We ran LDA on rock salt AlN with Ca on 25% of the cation sites and Ti on 25% of the cation sites (stress-free, one quasi-random Al24Ca12Ti12N48 cell) (remark: the same calculation in r2SCAN+rVV10 missed its lab check) and found that its energy relative to the wurtzite phase is 61.9 meV per formula unit. When the gas-phase reaction AsH2I → AsH + HI is calculated with ωB97M-V (remark: not checked against measurements; spin-contaminated; the products need a change of spin), the activation enthalpy at 298 K (one step) is 215.9 kJ/mol, the Gibbs energy of activation at 298 K and 1 bar (one step) is 212 kJ/mol, the Gibbs energy of activation at 500 K and 1 bar (one step) is 208 kJ/mol, the Gibbs energy of activation at 700 K and 1 bar (one step) is 204 kJ/mol and the activation entropy at 298 K and 1 bar (one step) is 15 J/(mol K). When Ni₂Ga (space group No. 194) (r2SCAN structure) is calculated with r2SCAN + spin-orbit coupling + Boltzmann transport with a constant mean free path (remark: not checked against measurements; the lattice has imaginary phonons at 295 K in one or more functionals), the transverse orbital magnetoresistance Δρ/ρ (averaged over three axes, with field times mean free path at 100 T nm) is 0.63 %, the transverse orbital magnetoresistance Δρ/ρ (averaged over three axes, with field times mean free path at 1000 T nm) is 21 %, the longitudinal orbital magnetoresistance Δρ/ρ (averaged over three axes, with field times mean free path at 100 T nm) is 0.15 % and the longitudinal orbital magnetoresistance Δρ/ρ (averaged over three axes, with field times mean free path at 1000 T nm) is 4.3 %. When the loss of one H atom from adsorbed AlH₂Cl to the Al/Ni-terminated NiAl(110) surface, leaving AlHCl* and H* is calculated with optB88-vdW//rev-vdW-DF2 (remark: the same calculation in rev-vdW-DF2 missed its lab check), the activation barrier from the adsorbed reactant is 0.10 eV and the energy of the transition state relative to the gas-phase reactant is -1.79 eV. When one He atom in a-SiCN:H with 21 at.% H (modeled as Si₄₆N₃₂C₂₆H₂₈) (at one cell's bottleneck, in a ring of 9 Si, 4 C and 5 N atoms, centred 1.49 Å from the nearest atom of the undisturbed glass, closest contact He to H 1.72 Å) is calculated with r2SCAN+rVV10 (remark: the glass is a bond-switching model), the length of the hop over the barrier is 5.3 Å, the largest net move of an atom of the glass in the hop over the barrier is 0.1 Å, the barrier of that single hop from its shallower side (at coarser settings) is 0.50 eV and the barrier of that single hop from its deeper side (at coarser settings) is 0.66 eV. We ran B2GP-PLYP-D3(BJ)//ωB97X-D3(BJ) on the CrOF⁻ + O dissociation channel of electron attachment to an isolated CrO₂F molecule (remark: not checked against measurements; the double hybrid and the other functionals disagree; spin-contaminated) and found that its thermochemical threshold energy at 0 K is 1.83 eV. We ran rev-vdW-DF2 on the reaction CCHCCHCO* → CHCCHC* + CO* on Rh(111) and found that its C-C distance in the transition state (breaking bond) is 1.97 Å, its magnitude of the transition state's imaginary frequency (rigid slab) is 578 cm-1, its net Bader charge on the adsorbate in the transition state is -0.67 e and its zero-point correction to the forward barrier is -0.08 eV. We ran RPBE//rev-vdW-DF2 on the reaction cyclo[CH2CH2CH2CH2CH2]* → cyclo[CH2CH2CH2CH2CH]* + H* on Si-terminated C54-TiSi2(111) (remark: the reactant is unbound in this method, so this means little) and found that its activation barrier from the adsorbed reactant is 1.75 eV. When the reaction Ta(NtBu)(NMe2)3 → Ta(NtBu)(NMe2)2* + NMe2* (Ta(NtBu)(NMe2)3 = (tert-butylimido)tris(dimethylamido)tantalum) on pristine Mo(110) (1.12 nm² cell) is calculated with RPBE//r2SCAN+rVV10 (remark: not checked against measurements), the reaction energy (from the separated reactants to the adsorbed products) is -0.53 eV. We ran LAK on r2SCAN geometries on an O atom (bonded to 1 In and 2 Zn; 3.48 Å from the defect) at an O vacancy (charge 0; the missing O was bonded to 1 In and 3 Zn; nearest metals In at 1.6 Å, Zn at 1.8 Å, Zn at 2.2 Å, Zn at 2.6 Å and In at 3.2 Å) in InGaZnO₄ in the amorphous phase (remark: such values missed their lab check; a learned potential made the glass) and found that its quadrupole coupling C_Q of ¹⁷O is 2.28 MHz. We ran r2SCAN+rVV10 on wurtzite Al0.67Sc0.33N with In on 2.08% of the cation sites (stress-free, one quasi-random Al31Sc16InN48 cell, uniform polarization reversal through the layered hexagonal structure) (remark: this method missed its lab check; real films switch at far lower fields) and found that its intrinsic coercive field from the path's steepest slope (forward) is 12.7 MV/cm and its intrinsic coercive field from the path's steepest slope (backward) is 12.5 MV/cm. When the reaction HfCp(NMe2)3 → Hf(C5H5)(NMe2)2* + NMe2* (opening one of the surface's Si-O bonds; HfCp(NMe2)3 = (cyclopentadienyl)tris(dimethylamido)hafnium) on dried amorphous SiO2, with strained, exposed Si and 1.4 free OH per nm² (1.45 nm² cell) is calculated with r2SCAN+rVV10 (remark: an unconfirmed saddle; one patch of a glass that a learned potential made; the slab has a lower form), the Bader charge of the reacting Si atom at the transition state is 3.29 e, the Bader charge of the reacting O atom at the transition state is -1.60 e, the Bader charge of the reacting Hf atom at the transition state is 2.40 e and the Bader charge of the reacting N atom at the transition state is -1.47 e. When the reaction N-[C3H7Cl2Si]* + MoCl5 → N-MoCl4* + [C3H7Cl2Si]Cl at a full inhibitor layer of trichloro(propyl)silane (bound by Si(nPr)Cl3 + H* → SiC3H7Cl2* + HCl; 2.6 per nm²), less one molecule per cell, on amorphous Si3N4 with 4.3 NH2 and 4.3 NH per nm² (1.16 nm² cell) is calculated with HSE06-D3(BJ)//r2SCAN+rVV10 (remark: not checked against measurements; its edge-sharing tetrahedra may be unusually reactive; one patch of a glass that a learned potential made; the slab has a lower form), the reaction energy (from the separated reactants to the adsorbed products) is -2.62 eV. We ran HSE06 + Boltzmann transport with a constant relaxation time on Sc₂RuSi₂ (space group No. 12) (r2SCAN structure, axes b < c < a) (remark: the same calculation in r2SCAN missed its lab check on Hall coefficients for a constant mean free path; a component's sign depends on the scattering that is assumed; so anisotropic that a polycrystal's value can lie far from the mean) and found that its ordinary weak-field Hall coefficient at 295 K (negative if electron-like) (averaged over directions) is 14.2 ×10⁻¹⁰ m³/C. We ran HSE06 (relaxed in HSE06) on interstitial H in amorphous Ga-Zn oxide (Ga:Zn = 1:1) (mean over samples) (remark: a learned potential made the glass; not checked against measurements; the RPA puts such levels lower in energy) and found that its transition level below conduction band (+1/-1, between each charge's most stable site, counting only the hydride at -1) is -0.22 eV and its transition level below conduction band (+1/-1, between each charge's most stable site) is -0.18 eV. When the reaction CH2CHCHO* → CHCHCHO* + H* on Cu(111) is calculated with rev-vdW-DF2 (remark: not checked against measurements), the reaction energy (each species adsorbed separately) is 0.55 eV. We ran transition-state theory on optB88-vdW//r2SCAN+rVV10 on the reaction O-H* + AlMe3 → O-AlMe2* + CH4 (AlMe3 = trimethylaluminium) at a full inhibitor layer of (dimethylamino)trimethylsilane (bound by SiMe3(NMe2) + H* → SiC3H9* + C2H7N; 2.7 per nm²), less one molecule per cell, on amorphous Al₂O₃ with 7.2 OH per 100 Å² of surface (1.11 nm² cell, gas at 10 Pa) (remark: not checked against measurements; one patch of a glass that a learned potential made; the slab has a lower form; with estimated vibrations) and found that its log10 of the net rate per site in s⁻¹, ignoring competing reactions (150 °C) is 4.5, its log10 of the net rate per site in s⁻¹, ignoring competing reactions (250 °C) is 4.4 and its log10 of the net rate per site in s⁻¹, ignoring competing reactions (350 °C) is 4.4. When an O atom (neighbours In at 2.07 Å (which has 5 O), In at 2.16 Å (6 O), In at 2.19 Å (5 O), In at 2.24 Å (5 O); 2.63 Å from the defect) at interstitial H (charge -1; as H on metal; nearest metals In at 1.9 Å, In at 1.9 Å, In at 3.1 Å, Zn at 3.1 Å and Zn at 3.2 Å) in a-In-Zn-O (cation ratio In:Zn = 1:2) is calculated with r2SCAN (remark: not checked against measurements; a learned potential made the glass; usually not the lowest form at this charge; without the cell's charged background, about 0.2 eV higher per unit of positive charge; with the core hole its sign may differ), the initial-state O 1s binding-energy shift (relative to its element's mean in the defect-free film) is -0.08 eV and the initial-state O 1s binding-energy shift (relative to the same atom without the defect) is -0.51 eV. We ran ωB97M-V//ωB97X-D3(BJ) on the gas-phase dissociation ZnEt2(NCMe)⁻ → ZnEt(NCMe) + C2H5⁻ (NCMe: acetonitrile) (remark: not checked against measurements; the ion is at best metastable; a dipole-bound anion wouldn't show in this basis) and found that its dissociation energy at 0 K is 3.10 eV. When YAlGe (space group No. 63) (r2SCAN structure, axes a < c < b) is calculated with r2SCAN + Boltzmann transport with a constant mean free path (remark: not checked against measurements), the transverse orbital magnetoresistance Δρ/ρ (averaged over three axes, with field times mean free path at 100 T nm) is 1.6 %, the transverse orbital magnetoresistance Δρ/ρ (averaged over three axes, with field times mean free path at 1000 T nm) is 39 %, the longitudinal orbital magnetoresistance Δρ/ρ (averaged over three axes, with field times mean free path at 100 T nm) is 0.57 % and the longitudinal orbital magnetoresistance Δρ/ρ (averaged over three axes, with field times mean free path at 1000 T nm) is 15 %. When a free-standing (001) film of 3 cation layers cut from polar orthorhombic (Pca21) ZrO2 (polar axis c, with 1 × (OH⁻ added on the positive face and H⁺ added on the negative face) per 27 Å² cell) is calculated with r2SCAN+rVV10 (remark: not checked against measurements), the spacing between cation layers 1 and 2 (counted from the polarization's positive face) is 2.460 Å and the spacing between cation layers 2 and 3 (counted from the polarization's positive face) is 2.487 Å. We ran RPBE//r2SCAN+rVV10 on the etch step *NbCl2 + *Cl → NbCl3(g) (the Nb is an adatom, and takes Cl from the terrace) on Nb(110) with 4.9 Cl per nm² on its terrace (1.23 nm² cell) (remark: not checked against measurements) and found that its reaction energy (to the adsorbed products, before desorption) is 0.20 eV. We ran r2SCAN + a Boltzmann size-effect model on scandium digermanide (space group No. 63) ((101) top surface, current in that plane and perpendicular to [10-1], single crystal with fully diffuse surfaces) (remark: not checked against measurements; its bulk resistivity comes from a calculation that missed its lab check) and found that its square-wire resistivity at 295 K (5 nm wide) is 75.9 μΩ cm, its square-wire resistivity at 295 K (10 nm wide) is 52.9 μΩ cm and its square-wire resistivity at 295 K (20 nm wide) is 41.5 μΩ cm. We ran ωB97M-V//ωB97X-D3(BJ) on gaseous SnF3(OMe2) (name: (dimethyl ether)trifluorotin) (remark: not checked against measurements) and found that its adiabatic ionization energy is 7.73 eV. When W_1 on Ta(110) is calculated with PBEsol (remark: the same calculation in r2SCAN+rVV10 missed its lab check on barriers), the hopping diffusion barrier in the easiest direction is 0.786 eV. We ran PBEsol on BaPdSb2 (space group Cmcm) (r2SCAN structure, axes a < c < b) (remark: without dispersion, so weakly bound layers or chains may lie too far apart) and found that its ballistic conductance per area (across the (111) plane) is 0.307 ×10¹⁵ S/m². When the activated complex in the gas-phase protolytic reaction between SiH₃N(CH₃)₂ and HI that yields SiH₂IN(CH₃)₂ and H₂ (singlet path) is calculated with ωB97X-D3(BJ), the magnitude of the imaginary frequency is 498 cm-1, the Si-H distance (additional bond between the two reactants) is 1.86 Å, the Si-H Mayer bond order (additional bond between the two reactants) is 0.20 and the total Hirshfeld charge on the first reactant's atoms is 0.32 e. When H atoms randomly occupying interstitial sites in ruthenium monoaluminide (space group No. 221) (2.8 per 100 lattice sites) is calculated with PBEsol, the density is 8.00 g/cm³ and the volume change from the perfect crystal with as many sites (uncertain by 0.5 points or more) is 0.8 %. We ran r2SCAN + T-matrix and Boltzmann transport on a N dopant on an O site in corundum-type gallia (charge -1, no free-carrier scattering, 1e20 defects/cm³, averaged over directions) (remark: this method missed its lab check on dopants that give free carriers; the defect's scattering is probably a little low) and found that its lattice thermal conductivity at 200 K is 27.1 W/(m K), its lattice thermal conductivity at 400 K is 11.5 W/(m K) and its lattice thermal conductivity at 600 K is 7.45 W/(m K). When the reaction RuO(PhEt)* → Ru(PhEt)* + O* on Ru(0001) (PhEt: ethylbenzene) is calculated with optB88-vdW//rev-vdW-DF2 (remark: the same calculation in rev-vdW-DF2 missed its lab check), the activation barrier from the adsorbed reactant is 0.14 eV. When polar orthorhombic (Pca21) HfO2 with Sc on 3.12% of the cation sites and Ta on 3.12% of the cation sites (stress-free, one quasi-random Hf30ScTaO64 cell, single domain, axis 1 the long one and 3 along the polarization as counted from fluorite) is calculated with PBEsol (remark: not checked against measurements), the piezoelectric constant e33 is -1.32 C/m², the piezoelectric constant e31 is -1.60 C/m², the piezoelectric constant e32 is -1.42 C/m², the piezoelectric constant e15 is -0.24 C/m² and the piezoelectric constant e24 is 0.68 C/m². When an O atom (bonded to 1 In, 1 Ga and 1 Zn; 3.33 Å from the defect) at an O vacancy (charge +2; the missing O was bonded to 1 In, 1 Ga and 1 Zn; nearest metals Zn at 2.0 Å, Ga at 2.5 Å, In at 2.5 Å, Zn at 3.2 Å and Ga at 3.6 Å) in amorphous indium gallium zinc oxide with an atomic ratio of In:Ga:Zn = 4:2:3 is calculated with r2SCAN (remark: such values missed their lab check; a learned potential made the glass), the quadrupole coupling C_Q of ¹⁷O is 3.29 MHz and the field-gradient asymmetry η is 0.21.